intermetallic Ca6Ag5Au [#65]
functional: r2SCAN meta-GGA
formation energy from the elements: -0.4 eV per atom

TaIrCuGa [F-43m]
functional: r2SCAN with spin–orbit coupling
hole-band spin splitting: 25 meV
valence-band spin-splitting strength αv: 0.22 eV Å
conduction-band spin splitting: 0.00 meV

francium americium tungsten oxide (FrAmW2O8) [#2]
functional: r2SCAN+U
average QTAIM atomic volume of Fr: 31.7 Å3
average QTAIM atomic volume of Am: 17.7 Å3
average QTAIM atomic volume of W: 9.1 Å3
average QTAIM atomic volume of O: 13.4 Å3

Ba2ZnSc(BO3)3 [P-1]
functional: r2SCAN meta-GGA
effective mass of electrons at an angle of 5° to the crystallographic a axis: 0.58 m_0
electron effective mass me* (18° off the b-axis): 0.68 m_0
me* at 6° from the ab-plane normal: 1.0 m_0

C15H11F3N2O2Pd [#9]
functional: r2SCAN+rVV10
conduction-band effective mass: 2.80 m_0

sodium bismuth indium sulfide (Na4BiIn3S8) [#166]
functional: r2SCAN meta-GGA
valence-band separation Ev1 − Ev2: 0.70 eV

K4Nb8SiO18(PO4)4 [#115]
functional: r2SCAN meta-GGA
D_calc: 3.67 g cm⁻³

LaSeF [P63/mmc]
functional: r2SCAN meta-GGA
n(La 5d) per atom summed over filled states: 1.4
La 5d-band center vs. VBM (occupied states): -3.21 eV
n(La 4f) per atom summed over filled states: 0.2
La 4f-band center vs. VBM (occupied states): -2.31 eV
n(Se 4p) per atom summed over filled states: 4.7
Se 4p-band center vs. VBM (occupied states): -1.19 eV

K2Ta3Cl9 [C2/m]
functional: r2SCAN+rVV10
density-of-states mass of conduction electrons: 3.1 m_0
conduction band effective density of states Nc at 300 K: 1.3e+20 cm^-3
CB1–CB2 separation: 0.00 eV
effective mass of a hole (m*h): 7.1 m_0
density-of-states mass md* for holes: 5.8 m_0
300 K effective density of valence-band states NV: 3.5e+20 cm^-3

ZnAlON [Pca21]
functional: r2SCAN meta-GGA
me* along c: 0.27 m_0
a-axis electron effective mass: 0.27 m_0
electron effective mass along [010]: 0.34 m_0

Ti7O13 [P-1]
functional: r2SCAN+U
elastic stiffness constant C24: 15.3 GPa
elastic stiffness constant C25: -0.7 GPa
elastic stiffness constant C26: -0.1 GPa
elastic stiffness constant C34: 0.8 GPa
elastic stiffness constant C35: -0.7 GPa
elastic stiffness constant C36: -14.4 GPa

Sc2ZnP [Amm2]
functional: r2SCAN meta-GGA
electric field gradient (EFG) Vzz at zinc nuclei: 3.64 ×10²¹ V/m²
asymmetry parameter of the electric field gradient at Zn: 0.32
magnitude of the Zn quadrupole coupling constant: 10.7 MHz
frequency of the uppermost Zn NQR line: 3.16 MHz
electric field gradient (EFG) Vzz at phosphorus nuclei: -2.07 ×10²¹ V/m²
asymmetry parameter of the electric field gradient at P: 0.65